Computed values

Q: What does r2SCAN meta-GGA give for the complex formed by a substitutional N impurity and an interstitial Ni atom (N_Si–Ni_i) in Si (net spin 1 μB at charge 0 and 0 μB at charge -1) (remark: such values missed their lab check)?
A: The Franck–Condon relaxation energy in charge state 0 after a vertical transition from charge state -1 is 0.10 eV, the electron–phonon coupling strength (Huang–Rhys factor) in charge state 0, from the geometry of charge state -1 is 5.1, the effective vibrational energy ħΩ of the charge 0 state along the 0/-1 configuration coordinate is 19 meV, the Franck–Condon relaxation energy in charge state -1 after a vertical transition from charge state 0 is 0.11 eV, the electron–phonon coupling strength (Huang–Rhys factor) in charge state -1, from the geometry of charge state 0 is 5.7 and the effective vibrational energy ħΩ of the charge -1 state along the 0/-1 configuration coordinate is 20 meV.

Q: What does r2SCAN meta-GGA give for the complex formed by a N atom occupying an O lattice site and a N atom occupying an O lattice site (N_O–N_O) in m-HfO2 (on the O site with 3 Hf neighbours at a mean 2.08 Å and the O site with 3 Hf neighbours at a mean 2.08 Å, net spin 1 μB at charge +3 and 2 μB at charge +2, in a metastable form at charge +3) (remark: it has rearranged away from the named sites; the spin is unsure; such values missed their lab check)?
A: The Franck–Condon relaxation energy in charge state +3 after a vertical transition from charge state +2 is 1.13 eV, the electron–phonon coupling strength (Huang–Rhys factor) in charge state +3, from the geometry of charge state +2 is 29, the effective vibrational energy ħΩ of the charge +3 state along the +3/+2 configuration coordinate is 33 meV, the Franck–Condon relaxation energy in charge state +2 after a vertical transition from charge state +3 is 1.24 eV, the electron–phonon coupling strength (Huang–Rhys factor) in charge state +2, from the geometry of charge state +3 is 32 and the effective vibrational energy ħΩ of the charge +2 state along the +3/+2 configuration coordinate is 34 meV.

Task: estimate the HISS result for a Na atom occupying an In lattice site (Na_In) in InP (net spin 0 μB at charge 0 and 1 μB at charge -1) (remark: the spin is unsure; such values missed their lab check).
Answer: Franck–Condon relaxation energy in charge state -1 after a vertical transition from charge state 0 1.81 eV

Q: What does DD-r2SCAN give for Li on Ga's site next to interstitial F in wurtzite GaN (P63mc) (net spin 0 μB at charge +1 and 1 μB at charge 0) (remark: the same atoms are lower as another defect; the spin is unsure; may be a broken-symmetry spin state; from an extrapolated curve; such values missed their lab check)?
A: The Franck–Condon relaxation energy in charge state +1 after a vertical transition from charge state 0 is 0.80 eV and the electron–phonon coupling strength (Huang–Rhys factor) in charge state +1, from the geometry of charge state 0 is 24.

Task: estimate the HISS result for Se on C's site in C (Fd-3m) (net spin 0 μB at charge +2 and 1 μB at charge +1) (remark: such values missed their lab check).
Answer: Franck–Condon relaxation energy in charge state +2 after a vertical transition from charge state +1 0.70 eV, electron–phonon coupling strength (Huang–Rhys factor) in charge state +2, from the geometry of charge state +1 14, effective vibrational energy ħΩ of the charge +2 state along the +2/+1 configuration coordinate 49 meV, Franck–Condon relaxation energy in charge state +1 after a vertical transition from charge state +2 0.57 eV, electron–phonon coupling strength (Huang–Rhys factor) in charge state +1, from the geometry of charge state +2 12 and effective vibrational energy ħΩ of the charge +1 state along the +2/+1 configuration coordinate 49 meV

Task: estimate the HSE06 hybrid DFT result for the complex formed by an interstitial H atom and an O self-interstitial (H_i–O_i) in monoclinic Ga2O3 (net spin 0 μB at charge +1 and 1 μB at charge 0) (remark: a lower electronic state was found; one charge is never the lowest (negative U); from an extrapolated curve; such values missed their lab check).
Answer: Franck–Condon relaxation energy in charge state 0 after a vertical transition from charge state +1 5.48 eV

Task: estimate the HSE06 hybrid DFT result for the complex formed by a Sc atom occupying a Hf lattice site and a missing O atom (Sc_Hf–v_O) in ZrHfO4 (Pc, no. 7) (on the O site with 2 Hf + 1 Zr neighbours at a mean 2.11 Å, net spin 1 μB at charge +2 and 0 μB at charge +1) (remark: from an extrapolated curve; such values missed their lab check).
Answer: Franck–Condon relaxation energy in charge state +2 after a vertical transition from charge state +1 1.10 eV and electron–phonon coupling strength (Huang–Rhys factor) in charge state +2, from the geometry of charge state +1 29

Q: What does r2SCAN meta-GGA give for N on O's site in HfSiO4 (I41/amd) (net spin 1 μB at charge +4 and 2 μB at charge +3) (remark: it has rearranged away from the named sites; the same atoms are lower as another defect; one charge is never the lowest (negative U); the spin is unsure; from an extrapolated curve; such values missed their lab check)?
A: The Franck–Condon relaxation energy in charge state +4 after a vertical transition from charge state +3 is 3.63 eV.

Task: estimate the HISS result for vanadium (V, which isn't a vacancy) on Al's site in wurtzite AlN (P63mc) (net spin 2 μB at charge 0 and 3 μB at charge -1) (remark: such values missed their lab check).
Answer: Franck–Condon relaxation energy in charge state 0 after a vertical transition from charge state -1 0.91 eV, electron–phonon coupling strength (Huang–Rhys factor) in charge state 0, from the geometry of charge state -1 10, effective vibrational energy ħΩ of the charge 0 state along the 0/-1 configuration coordinate 84 meV, Franck–Condon relaxation energy in charge state -1 after a vertical transition from charge state 0 0.88 eV, electron–phonon coupling strength (Huang–Rhys factor) in charge state -1, from the geometry of charge state 0 11 and effective vibrational energy ħΩ of the charge -1 state along the 0/-1 configuration coordinate 76 meV

Q: What does r2SCAN meta-GGA give for the complex formed by an Al atom occupying a Si lattice site and a Si antisite on the N site (Al_Si–Si_N) in beta-Si3N4 (on the N site with 3 Si neighbours at a mean 1.73 Å, net spin 1 μB at charge +1 and 0 μB at charge 0) (remark: one charge is never the lowest (negative U); the pair isn't bound at some charges; such values missed their lab check)?
A: The Franck–Condon relaxation energy in charge state +1 after a vertical transition from charge state 0 is 0.82 eV, the electron–phonon coupling strength (Huang–Rhys factor) in charge state +1, from the geometry of charge state 0 is 19, the effective vibrational energy ħΩ of the charge +1 state along the +1/0 configuration coordinate is 35 meV, the Franck–Condon relaxation energy in charge state 0 after a vertical transition from charge state +1 is 1.06 eV, the electron–phonon coupling strength (Huang–Rhys factor) in charge state 0, from the geometry of charge state +1 is 19 and the effective vibrational energy ħΩ of the charge 0 state along the +1/0 configuration coordinate is 49 meV.

Q: What does r2SCAN meta-GGA give for the complex formed by a missing O atom and a missing O atom (v_O–v_O) in corundum (Al2O3) (net spin 0 μB at charge 0 and 1 μB at charge -1) (remark: such values missed their lab check)?
A: The Franck–Condon relaxation energy in charge state 0 after a vertical transition from charge state -1 is 1.24 eV, the electron–phonon coupling strength (Huang–Rhys factor) in charge state 0, from the geometry of charge state -1 is 25, the effective vibrational energy ħΩ of the charge 0 state along the 0/-1 configuration coordinate is 39 meV, the Franck–Condon relaxation energy in charge state -1 after a vertical transition from charge state 0 is 1.04 eV, the electron–phonon coupling strength (Huang–Rhys factor) in charge state -1, from the geometry of charge state 0 is 23 and the effective vibrational energy ħΩ of the charge -1 state along the 0/-1 configuration coordinate is 33 meV.

Task: estimate the HISS result for the complex formed by a Mg atom occupying a Si lattice site and a Ti atom occupying a Si lattice site (Mg_Si–Ti_Si) in 4H-SiC (on the quasi-cubic site of Si and the quasi-cubic site of Si, net spin 2 μB at charge 0 and 1 μB at charge -1) (remark: the spin is unsure; such values missed their lab check).
Answer: Franck–Condon relaxation energy in charge state 0 after a vertical transition from charge state -1 0.41 eV, electron–phonon coupling strength (Huang–Rhys factor) in charge state 0, from the geometry of charge state -1 5.8, effective vibrational energy ħΩ of the charge 0 state along the 0/-1 configuration coordinate 64 meV, Franck–Condon relaxation energy in charge state -1 after a vertical transition from charge state 0 0.46 eV, electron–phonon coupling strength (Huang–Rhys factor) in charge state -1, from the geometry of charge state 0 6.1 and effective vibrational energy ħΩ of the charge -1 state along the 0/-1 configuration coordinate 69 meV

Task: estimate the HISS result for a P self-interstitial (P_i) in GaP (net spin 0 μB at charge +1 and 1 μB at charge 0, in a metastable form at charge +1) (remark: such values missed their lab check).
Answer: Franck–Condon relaxation energy in charge state +1 after a vertical transition from charge state 0 0.29 eV, electron–phonon coupling strength (Huang–Rhys factor) in charge state +1, from the geometry of charge state 0 29, effective vibrational energy ħΩ of the charge +1 state along the +1/0 configuration coordinate 9 meV, Franck–Condon relaxation energy in charge state 0 after a vertical transition from charge state +1 0.32 eV, electron–phonon coupling strength (Huang–Rhys factor) in charge state 0, from the geometry of charge state +1 21 and effective vibrational energy ħΩ of the charge 0 state along the +1/0 configuration coordinate 14 meV